Simulation summary

Formula & System & Theory & Remark & eQV_zz/h at the ¹⁷O nucleus [MHz] & Spin density integrated over the atom's Voronoi cell [electrons] \\
\hline
m-ZrO2 & Ni_Zr, charge +1, spin 1/2, about C1 symmetry, nucleus: O with 3 Zr at 2.05 to 2.19 Å, 2.83 Å from the atom with the most spin & r2SCAN on HSE06 geometries & a lower, rearranged state exists & 0.91 & 0.038 \\